Calculated properties

According to DFT-PBEsol, ScTiCu4Al2 (space group I41/amd) has a lowest optical phonon frequency at Γ (imaginary shown as negative) of 75.85 cm-1.

At the DFT-r2SCAN level, an Al dopant on a Ga site (Al_Ga) (site 1 of 3) in orthorhombic Sr2Ir3AuGa4 (space group C222) (1 in every 12 substituted) shows a DOS near EF (about ±0.4 eV) of 0.451 states/eV per atom.

According to N12, a slab cut parallel to the (001) plane of Rb2HgGeSe4 (film thickness ~14 Å, plane indexed on the ordered lattice, S replacing the outermost Se atoms) has a workfunction of 5.0 eV.

At the r2SCAN+SOC level, cubic Ba2Sr6Au (space group Fm-3m) (remark: doubtful) shows a DOS near EF (about ±0.2 eV) of 1.202 states/eV per atom.

According to DFT-r2SCAN, tetragonal MgYPt2 (space group P4/mmm) (remark: doubtful: it relaxed to a cell whose proportions differ from the given one's by over 8%) has a ΘD (elastic) of 227.0 K.

According to r2SCAN+rVV10, neutral antisite Mo on the Se sublattice (Mo_Se) (site 4 of 4) in orthorhombic TaNb2MoSe8 (space group Pmm2) (24-site supercell) has an average outward displacement of the defect's nearest neighbors of -0.144 Å and a maximum displacement of a host atom from its unrelaxed position of 0.177 Å.

At the DFT-HSE06 level, monoclinic InGa5PAs5 (space group Pm) shows a calculated largest Eg near the Fermi energy of 1.247 eV and a calculated energy separation between the highest filled and lowest empty states of 1.247 eV.

At the r2SCAN+rVV10 level, a (010) slab of monoclinic ordered In1.5Al0.5NAs (space group Cm) (slab thickness = 9.1 Å) (remark: doubtful: it includes the strain energy of another functional's geometry) shows a surface energy per unit area of 0.5 J/m^2.

According to DFT-HSE06, monoclinic Ca2ZrSnP2N2 (space group P2/m) (remark: doubtful: it includes the strain energy of another functional's geometry) has a formation energy referenced to the P2/m phases of Ca2ZrSnN4 and Ca2ZrSnP4 of 332.9 meV/atom.

According to DFT-HSE06, a Pb dopant on a Li site (Pb_Li) in cation-ordered rock-salt Li3NbO4 (1 in every 12 substituted) (remark: doubtful: it includes the strain energy of another functional's geometry) has a substitutional energy of 6.3 eV.

At the HISS+SOC level, a (11-20) slab of rhombohedral ordered Mg0.25Hg0.75S0.75Se0.25 (space group R3m) (slab thickness = 8.3 Å) shows a calculated VBM–CBM gap of 2.2 eV.

According to DFT-PBEsol, La substituting for Sc in ScRuNiZn (space group F-43m) (1 in 8) has a DOS near EF (about ±0.4 eV) of 0.622 states/eV per atom.

According to DFT-r2SCAN, Fe substituting for Al (site 5 of 7) in WAl4 (space group P1) (1 in 24) has a DOS near EF (about ±0.4 eV) of 0.315 states/eV per atom, a spin polarization P close to the Fermi level of 1.92 %, a net spin magnetisation per cell of 3.169 μB and a largest single-site spin moment (m_max) of 2.857 μB.

At the PET-OMat-S (machine-learned potential) level, a two-dimensional crystal of orthorhombic TaTe5 (space group Cmcm) (number of layers: 1) (remark: doubtful: it includes the strain energy of another functional's geometry) shows a formation enthalpy of -0.2 eV/atom.

According to DFT-PBEsol, a (100) slab of tetragonal K2CdSiTe4 (space group I-42m) (slab thickness = 12.7 Å) has a calculated smallest valence-to-conduction band gap at the same k-point of 1.320 eV.

According to DFT-r2SCAN, a (10-10) slab of trigonal Mn2Ga2Ge (space group P-3m1) (slab thickness = 10.6 Å) has a DOS near EF (about ±0.2 eV) of 0.475 states/eV per atom, a spin polarization P close to the Fermi level of -23.44 % and a largest single-site spin moment (m_max) of 3.935 μB.